DFT results

formula & symmetry & theory & result \\
\hline
Ge$_{2}$MgPdSr & No. 119 & DFT (r2SCAN) & nearest neighbours (Ge–Ge) 2.51 Å; nearest neighbours (Mg–Ge) 2.65 Å; nearest neighbours (Pd–Ge) 2.65 Å; nearest neighbours (Sr–Ge) 3.30 Å \\
Sc8C3P2 & C2/m & DFT (r2SCAN) & nearest neighbours (Sc–C) 2.24 Å; nearest neighbours (Sc–P) 2.62 Å \\
Br$_{6}$KMnSr & No. 163 & r2SCAN+U+rVV10 & nearest neighbours (Mn–Br) 2.59 Å; nearest neighbours (Sr–Br) 3.03 Å; nearest neighbours (K–Br) 3.22 Å \\
Nb$_{6}$SnTe & No. 200 & DFT (r2SCAN) & nearest neighbours (Nb–Nb) 2.63 Å; nearest neighbours (Nb–Te) 2.95 Å; nearest neighbours (Nb–Sn) 2.96 Å \\
Y6NiS4 & Cmcm & DFT (r2SCAN) & nearest neighbours (Y–S) 2.74 Å; nearest neighbours (Y–Ni) 2.78 Å \\
B$_{2}$Co$_{6}$Sn$_{5}$ & No. 189 & DFT (r2SCAN) & nearest neighbours (Co–B) 2.00 Å; nearest neighbours (Sn–B) 2.57 Å; nearest neighbours (Co–Sn) 2.58 Å \\
FeLa$_{4}$Sn$_{8}$ & No. 25 & DFT (r2SCAN) & nearest neighbours (Fe–Sn) 2.57 Å; nearest neighbours (Sn–Sn) 2.96 Å; nearest neighbours (La–Sn) 3.31 Å \\
Au$_{2}$Ba$_{6}$In & No. 71 & DFT (r2SCAN) & nearest neighbours (Au–Au) 2.95 Å; nearest neighbours (Ba–Au) 3.31 Å; nearest neighbours (Ba–In) 3.61 Å \\
C6H4Cl3CsN2O3 & P21/m & r2SCAN+rVV10 & nearest neighbours (O–H) 0.98 Å; nearest neighbours (N–H) 1.01 Å; nearest neighbours (C–O) 1.26 Å; nearest neighbours (C–N) 1.32 Å; nearest neighbours (C–C) 1.38 Å; nearest neighbours (C–Cl) 1.72 Å \\
H$_{6}$HfK$_{2}$O$_{6}$ & No. 148 & r2SCAN+rVV10 & nearest neighbours (O–H) 0.99 Å; nearest neighbours (Hf–O) 2.08 Å; nearest neighbours (K–O) 2.73 Å \\
CaThBr6 & Pmma & r2SCAN+rVV10 & nearest neighbours (Ca–Br) 2.92 Å; nearest neighbours (Th–Br) 2.94 Å \\
Ta3V3Sn2 & R32 & DFT (r2SCAN) & nearest neighbours (Ta–V) 2.57 Å; nearest neighbours (V–Sn) 2.84 Å \\